Simulation summary

crystal & space group & system & method & IP [eV] \\
\hline
RaAg$_{2}$SiSe$_{4}$ & I222, orthorhombic & (001) surface plane, film thickness 12.5 Å & r2SCAN & 4.9 \\
Na2PtI6 & R-3 & sheet, 1 layer & rev-vdW-DF2 & 6.5 \\
SrY2F8 & C2 & (001) surface, 5.1 Å film & PBEsol & 8.3 \\
CaCu$_{2}$S$_{2}$ & P-3m1, trigonal & (11-20) surface plane, film thickness 7.7 Å & LDA & 4.3 \\
Ca$_{2}$Ni$_{3}$O$_{8}$ & C2/m, monoclinic & (110) surface plane, film thickness 15.0 Å & r2SCAN+rVV10 & 5.4 \\
InAlO$_{3}$ & R3c, rhombohedral & (11-20) surface plane, film thickness 5.1 Å & PBEsol & 6.5 \\
Bi2Sb4S4Te5 & Cm & sheet, 1 layer & optPBE-vdW & 5.4 \\
YCuSe$_{2}$ & P3m1, trigonal & (11-20) surface plane, film thickness 6.1 Å & AM05 & 4.5 \\
HfSnS$_{4}$ & P2$_{1}$/m, monoclinic & nanosheet, number of layers: 2 & PBEsol & 6.5 \\
BiGaSe$_{3}$ & P2$_{1}$/m, monoclinic & (001) surface plane, film thickness 20.0 Å & SOGGA & 4.4 \\
Sc$_{6}$AlN$_{7}$ & C2/m, monoclinic & (100) surface plane, film thickness 9.8 Å & mBEEF & 3.8 \\
Sr$_{2}$BiI & - & thin film exposing the (11-20) face, around 10 Å in thickness, indices relative to the ordered structure's axes, outermost Bi exchanged for Sb & PBEsol & 3.7 \\
CsHgTlCl$_{6}$ & P312, trigonal & (11-20) surface plane, film thickness 3.4 Å & HSE06 & 8.2 \\
ordered Cd$_{0.5}$Zn$_{0.5}$O & Pna2$_{1}$, orthorhombic & (100) surface plane, film thickness 8.8 Å & HSE06 & 6.3 \\
CuAsO$_{4}$ & I4$_{1}$md, tetragonal & (110) surface plane, film thickness 6.7 Å & optB88-vdW & 7.9 \\
RaWF$_{6}$ & R-3m, rhombohedral & (11-20) surface plane, film thickness 11.4 Å & HSE06 & 4.7 \\